PBEsol gives ordered Sr₀.₅Ca₀.₅Te₂ in P4/nbm, #125 (uniaxially strained by +1.6% along [110]) a strain energy of 2.090 meV atom⁻¹ and a uniaxial normal stress (compression negative) of 1.377 GPa.
r2SCAN+D3(BJ) predicts that Nb2CSe2 in R-3m (-2% biaxial strain in the (0001) plane) has a strain energy of 13.33 meV atom⁻¹ and an avg. in-plane stress (+ = tension) of -6.257 GPa.
PET-MAD-S 1.6 (machine-learned potential) gives argentous oxide (Ag₂O) in R-3m, #166 (+3.6% equibiaxial strain in (0001)) a strain energy of 8.876 meV atom⁻¹ and an avg. in-plane stress (+ = tension) of 2.554 GPa.
PET-OMAD-S (machine-learned potential) predicts that orthorhombic-I zirconium oxide in Pbca, #61 (+0.8% equibiaxial strain in (001)) has a strain energy of 1.599 meV atom⁻¹ and an avg. in-plane stress (+ = tension) of 2.904 GPa.
PET-MAD-S 1.6 (machine-learned potential) gives Sr2CdGeN in P21/m (-3% biaxial strain in the (001) plane) a strain energy of 14.29 meV atom⁻¹ and an avg. in-plane stress (+ = tension) of -3.118 GPa.
SevenNet-0+D3(BJ) (machine-learned potential) gives ordered ZnS₀.₅Se₀.₂₅Te₀.₂₅ in P3m1, #156 (uniaxially strained by +2% along [0001]) a strain energy of 2.238 meV atom⁻¹ and a uniaxial normal stress (compression negative) of 1.606 GPa.
PBEsol gives RuPdNi2B2 in Fmm2 (-1.6% biaxial strain in the (010) plane) a strain energy of 7.228 meV atom⁻¹ and an avg. in-plane stress (+ = tension) of -7.487 GPa.
MEAM (force field) gives D022 VPt₃ in I4/mmm, #139 (+0.75% equibiaxial strain in (100)) a strain energy of 1.670 meV atom⁻¹ and an avg. in-plane stress (+ = tension) of 2.408 GPa.